{"formula": "amorphous WO3 surface bearing 4.1 OH groups per square nanometer, a model of the native oxide on W metal", "case": "reaction O-H* + Hf(NMe2)4 → O-Hf(NMe2)3* + HNMe2 (Hf(NMe2)4 = tetrakis(dimethylamido)hafnium) at a full inhibitor layer of (dimethylamino)trimethylsilane (bound by SiMe3(NMe2) + H* → SiC3H9* + C2H7N; 2.7 per nm²), less one molecule per cell,, slab cell with a surface area of 1.46 nm²", "xc": "optB88-vdW//r2SCAN+rVV10", "remark": "not checked against measurements; may be too low, as electrons probably enter the slab's coarsely sampled conduction band; one patch of a glass that a learned potential made", "reaction energy (from the separated reactants to the adsorbed products) [eV]": -0.53, "reaction energy (from the separated reactants to the separated products) [eV]": -0.41}
{"formula": "a-Si2N2O with NH2, OH and NH surface densities of 1.7, 3.4 and 3.4 nm⁻²", "case": "reaction O-H* + SiHCl3 → O-SiHCl2* + HCl, slab cell with a surface area of 1.18 nm²", "xc": "rev-vdW-DF2//r2SCAN+rVV10", "remark": "not checked against measurements; its edge-sharing tetrahedra may be unusually reactive; one patch of a glass that a learned potential made; the adsorbed by-product has given its proton to another atom; the slab has a lower form", "reaction energy (from the separated reactants to the adsorbed products) [eV]": -1.21, "desorption energy of the gaseous product [eV]": 0.72}
{"formula": "interfacial Ti at coincident Ru(0001)/w-AlN(000-1) (N-terminated)", "case": "1 solute per 0.76 nm², 4:3 surface unit cell match, twist angle 30°, AlN strain 0.5% and 0.5%", "xc": "r²SCAN", "remark": "not checked against measurements; an idealized interface, with no sites tried inside the AlN", "free-surface segregation energy from a substitutional site in bulk Ru (negative if bound) (solute on the Ru fracture surface) [eV]": -0.43}
{"formula": "N_2O≡Si dangling bond near the Si(001)/Si2N2O interface", "case": "3.5 Å into the amorphous Si2N2O from interface 1, total charge 0, reaction: Si• + H2 → Si-H + H", "xc": "r²SCAN", "remark": "one path at one site in one model; not checked against measurements", "forward barrier [eV]": 0.24, "reverse barrier [eV]": 0.08, "reaction energy (final less initial state) [eV]": 0.16}
{"formula": "tetragonal (P42/nmc) Hf0.5Zr0.5O2 with Y on 12.5% of the cation sites and compensating vacancies on 3.12% of the O sites", "case": "clamped to the polar phase's (001) plane at +2% biaxial strain, in its own lowest orientation, one quasi-random Hf14Zr14Y4O62 cell", "xc": "r2SCAN+rVV10", "remark": "not checked against measurements; the tetragonal cell is distorted, and is tetragonal only on average", "mean optical permittivity": 4.70}
{"formula": "zinc-blende indium monophosphide", "sg": "F-43m", "case": "rhenium substitutional on indium (ReIn)", "xc": "HSE", "emission width at 300 K (electron capture at charge +1) [eV]": 0.20}
{"formula": "the gas-phase dissociative ionization e⁻ + TaCl5(AsH3) → TaCl5 + AsH3⁺ + 2 e⁻", "xc": "PBE0-D3(BJ)//ωB97X-D3(BJ)", "remark": "not checked against measurements", "thermochemical threshold energy at 0 K [eV]": 10.23}
{"formula": "post-reaction complex for the gas-phase ligand metathesis BCl3 + AlH3 → BHCl2 + AlH2Cl", "case": "singlet spin state", "xc": "PW6B95-D3(BJ)//ωB97X-D3(BJ)", "remark": "not checked against measurements", "enthalpy at 298 K relative to the separated reactants [kJ/mol]": -199.9}
{"formula": "gas-phase reaction between WO2Cl2 and NH3 yielding the addition product WO(NH2)(OH)Cl2", "xc": "r2SCAN-D4//ωB97X-D3(BJ)", "remark": "not checked against measurements", "activation enthalpy at 298 K (from separated reactants, singlet path) [kJ/mol]": 57.5}
{"formula": "non-crystalline In–Ga–Zn oxide with [In]:[Ga]:[Zn] = 1:2:1", "case": "Ga atom (bonded to 5 O at 1.85 to 2.09 Å) (the higher in coupling of 2 such), quenched structure 2, no defects", "xc": "HSE06 on r2SCAN geometries", "remark": "such values missed their lab check; a learned potential made the glass", "quadrupole coupling C_Q of ⁷¹Ga [MHz]": 13.1}
{"formula": "gas-phase dissociative electron attachment e⁻ + SeEt2 → SeEt + C2H5⁻", "xc": "CCSD(T)//ωB97X-D3(BJ)", "remark": "not checked against measurements", "thermochemical threshold energy at 0 K [eV]": 2.84}
{"formula": "In-Zn-O in the amorphous phase (In:Zn at. ratio 1:2)", "case": "O atom (bonded to 2 In and 1 Zn; 3.41 Å from the defect) at an O vacancy holding one H (charge +1; as H on metal; the missing O was bonded to 4 In; nearest metals In at 1.9 Å, In at 2.2 Å, In at 2.5 Å, Zn at 2.9 Å and In at 2.9 Å)", "xc": "r²SCAN", "remark": "not checked against measurements; a learned potential made the glass; without the cell's charged background, about 0.2 eV higher per unit of positive charge; with the core hole its sign may differ", "initial-state O 1s binding-energy shift (relative to its element's mean in the defect-free film) [eV]": -0.64, "initial-state O 1s binding-energy shift (relative to the same atom without the defect) [eV]": -0.01}